First-principles data

With r2SCAN meta-GGA, we obtain for BaSrO4 (space group #123) (superlattice period 1 + 1) a conduction-band effective mass of 0.58 m_e.